[HSE] Ag2VO2(AsO4) (P-1), F on O's site, site 2i at 0.17 1.0 0.26: (+/0) charge transition level above the VBM = 1.83 eV, (+/0) charge transition level below the CBM = 1.08 eV, (0/-) charge transition level above the VBM = 2.20 eV, (0/-) charge transition level below the CBM = 0.71 eV
[r2SCAN with HSE06 band edges] PbTeO3 (P41), Tl on Pb's site, in the growth that favours it most: formation energy ΔEf with the Fermi level at the center of the bandgap = 0.44 eV
[r²SCAN] Bi3RuO7 (C2221): formation energy = -1.24 eV/atom
[r2SCAN+rVV10 with HSE06 band edges] MgAl2Se4 (R-3m), Be at the Al position (Be(Al)) (remark: further charges may be stable): (0/-) charge transition level above the VBM = 0.61 eV, (0/-) charge transition level below the CBM = 1.47 eV
[r2SCAN+rVV10] Zr5Te6 (P-3m1), (11-20) slab, terminated by Zr over 2 Zr: work function = 3.66 eV
[HSE] Ni1.25Mg0.75GeO4 (Fd-3m), random alloy: calculated energy gap = 4.06 eV
[r2SCAN with HSE06 band edges] C2A (Ima2), antisite Al on the Ca sublattice (Al(Ca)), in the growth that favours it most: formation energy ΔEf with the Fermi level at the center of the bandgap = 1.07 eV
[r²SCAN] Cu2MgMn3O8 (P4_332): magnetic moment = 0.64 μ_B/atom [observed: CuMg0.5Mn1.5O4 (alloy, spinel, Fd-3m): saturation moment per atom = 0.399 μB (4.2 K, treated at 900 C in O2, furnace cooled)]
[r²SCAN] lanthanum sesquioxide, N(i) migration, hexagonal, q=-3 (remark: this method missed its lab check): hopping barrier within the (0 0 1) plane = 1.14 eV
[r²SCAN] Ag2Ga (P-62m), (10-10) slab, terminated by a half layer of Ag2Ga over Ag: vertical relaxation of surface gallium (negative towards the centre of the slab) = -0.09 Å
[r²SCAN] Ti3TaAl2 (P-3m1), (0001) slab, terminated by Al over Ti: work function = 3.93 eV
[r2SCAN+U] ScZrMoO6 (P42nm), (100) surface, ending in O over 2 O, from the bulk band edges: electron affinity (EA) = 5.01 eV
[r²SCAN] Ba3SrNb2O9 (P-3m1), (01-11) slab, terminated by BaO over Ba and, on the other side, terminated by Ba over O: average surface energy = 0.84 J m-2, azimuthally averaged mean surface stress (tensile > 0) = 0.2 N/m
[r2SCAN with HSE06 band edges] SbP5O14 (Pnma), Li in an interstitial position (Li(i)), in the growth that favours it most (remark: further charges may be stable): formation energy at the VBM for charge state +1 = -2.73 eV, formation energy at the VBM for charge state 0 = 2.33 eV
[DD-RSH-CAM] SrGeTeO6 (P312), N at the O position (N(O)): (3+/2+) charge transition level above the VBM = 1.77 eV, (3+/2+) charge transition level below the CBM = 5.41 eV, (0/-) charge transition level above the VBM = 4.75 eV, (0/-) charge transition level below the CBM = 2.43 eV
[r2SCAN+U] CoSn2O5 (Cmcm), (100) slab, terminated by CoSn2O5 over CoSn2O5: tensile surface stress τ averaged over in-plane directions = 1.7 N/m